{"compound": "an O vacancy near the interface of amorphous HfO2 on amorphous SiO2", "system": "2.0 Å into the amorphous HfO2 from interface 1, total charge 0, reaction: among the atoms of the O vacancy + H2, a step that breaks Hf-H, Hf-O, Hf-H, Hf-O, Hf-O and Hf-H and forms Hf-O, Hf-H, Hf-O, Hf-O, Hf-O, Hf-O, Hf-H, Hf-H and O-Si", "method": "HISS + transition-state theory with a kT/h prefactor", "remark": "one path at one site in one model; a more direct path may be much lower; may include a change elsewhere in the stack; not checked against measurements", "log10(k_rev/s⁻¹) with zero-point energy correction at 125 °C": 7.2, "log10(k_rev/s⁻¹) with zero-point energy correction at 400 °C": 9.8}
{"compound": "LaYO₃ with the perovskite structure", "system": "stress-free Pnma structure, pseudocubic axes a ≤ b ≤ c, single domain, 0 K, constant strain", "method": "LDA", "total (electronic + ionic) dielectric constant along a": 29.5, "static permittivity εb": 29.5, "zero-frequency relative permittivity for E ∥ c": 56.2}
{"compound": "monoclinic hafnium oxide", "system": "Nb on the Hf site, charge -1, spin 1, about C1 symmetry, nucleus: Nb with 7 O at 2.11 to 2.28 Å, part of the defect and with the most spin", "method": "r2SCAN on HSE06 geometries", "spin density integrated over the atom's Voronoi cell [electrons]": 1.433}
{"compound": "amorphous Al₂O₃ surface bearing 7.2 OH groups per nm²", "system": "WCl5 adsorbed on a full inhibitor layer of bis(dimethylamino)dimethylsilane (bound by SiMe2(NMe2)2 + H* → SiC4H12N* + C2H7N; 1.8 per nm²), less one molecule per cell,, surface cell area 1.11 nm²", "method": "transition-state theory on rev-vdW-DF2//r2SCAN+rVV10", "remark": "not checked against measurements; one patch of a glass that a learned potential made; the slab has a lower form; with estimated vibrations", "Arrhenius activation energy of molecular desorption at 400 °C [eV]": 1.51, "log10 k_des (k_des in s⁻¹) for desorption of the intact molecule at 250 °C": 3.5, "log10 k_des (k_des in s⁻¹) for desorption of the intact molecule at 400 °C": 6.8, "log10 k_des (k_des in s⁻¹) for desorption of the intact molecule at 550 °C": 8.8}
{"compound": "Mo self-diffusion along the coincidence interface of Mo(110) with N-terminated WC-type TaN(0001)", "system": "lattices matched 15:14 by surface cells, in-plane rotation 0.4°, TaN lattice strained to fit by 1.4% and -0.7%", "method": "r2SCAN", "remark": "this method missed its lab check; an idealized interface; may depend on the cell's width", "molybdenum self-interstitial migration barrier, [1̄11] direction [eV]": 4.04, "molybdenum self-interstitial migration barrier, [11̄2] direction [eV]": 4.04}
{"compound": "pristine RuAl(110)", "system": "N atom (bonded to 2 H and C, and to Ru of the surface) of intact adsorbed tBuNH2, coverage = 1.00/nm2", "method": "r2SCAN ΔSCF on r2SCAN+rVV10 geometries", "remark": "its lab check passed, but had no case like this", "N 1s BE (vs. EF, one-point calibration to experiment) [eV]": 399.73}
{"compound": "gas-phase dissociative ionization e⁻ + MoCl5(NHMe) → MoCl5 + NHMe⁺ (rearranged) + 2 e⁻", "method": "ωB97M-V//ωB97X-D3(BJ)", "remark": "not checked against measurements; far from the other functionals", "reaction threshold energy from thermochemistry at 0 K [eV]": 7.15}
{"compound": "interstitial H2O (molecular or as 2 OH) in a-In-Ga-Zn-O with In:Ga:Zn = 4:2:3", "system": "at a site beside a void where it rests at charge 0 as two hydroxyls, with O bonded to Zn at 2.00 Å, In at 2.28 Å, In at 2.30 Å, and O bonded to Ga at 1.92 Å, In at 2.25 Å, Fermi level at the conduction band minimum, against water vapour", "method": "r2SCAN", "remark": "a learned potential made the glass; not checked against measurements, and a related check on crystals missed; without dispersion; one site in one model", "E_form, charge state 0 [eV]": -1.74}
{"compound": "Si(110)–SiO₂ interface", "system": "Si atom (bonded to 4 O at 1.58 to 1.74 Å; 2.3 Å from the defect's centre; 3.3 Å into the amorphous SiO2 from the interface) at interstitial H (charge +1; 4.3 Å into the amorphous SiO2 from the interface) in a stack", "method": "PBEsol ΔSCF on HSE06 geometries", "remark": "atoms' shifts narrowly missed their lab check; one small model of the interface; the frozen core made Si's shifts 12% too large in test molecules; includes this model's interface dipole", "Si 2p binding energy minus its mean over interior atoms of the silicon without the defect [eV]": 4.93, "initial-state part of ΔEB(Si 2p) w.r.t. the mean EB of interior sites in the Si with the defect absent [eV]": 2.78, "core-hole relaxation contribution to the Si 2p photoelectron binding-energy shift, with zero at the mean line inside the defect-free silicon [eV]": 2.15}
{"compound": "reactant complex of the gas-phase abstraction Ru(EtCp)(dmpd) + CH3 → Ru(cyclo[C(CH2CH2)CHCHCHCH])(dmpd) + CH4", "system": "doublet; dmpd: 2,4-dimethylpentadienyl", "method": "ωB97X-D3(BJ)", "S − S(separated reactants) at 298 K and 1 bar [J/(mol K)]": -136.5, "Ru–C bond length (additional bond between the reactants) [angstrom]": 2.08, "Ru–C Mayer BO (additional inter-reactant bond)": 0.99, "Hirshfeld partial charge summed over the first reactant's atoms [e]": 0.21, "fragment spin population of reactant 1": 0.95}
{"compound": "gas-phase dissociative electron attachment e⁻ + Mo(NtBu)(OH) → Mo(OH) + NtBu⁻", "method": "B2GP-PLYP-D3(BJ)//ωB97X-D3(BJ)", "remark": "not checked against measurements", "reaction threshold energy from thermochemistry at 0 K [eV]": 4.96}
{"compound": "non-crystalline In-Zn oxide of metal composition In:Zn = 1:3", "system": "O atom (of a hydroxyl; neighbours Zn at 2.03 Å (which has 4 O), Zn at 2.04 Å (4 O), Zn at 2.09 Å (4 O); H at 1.003 Å; 1.0 Å from the defect) at interstitial H (charge +1; as a hydroxyl; nearest metals Zn at 2.3 Å, Zn at 2.4 Å, Zn at 2.4 Å, Zn at 2.6 Å and Zn at 2.6 Å)", "method": "r2SCAN with half a core hole", "remark": "such values missed their lab check; a learned potential made the glass", "ΔE_onset (O K-edge XAS, relative to the same atom without the defect) [eV]": 1.94, "O K-edge absorption centroid shift relative to the same atom without the defect [eV]": 1.65}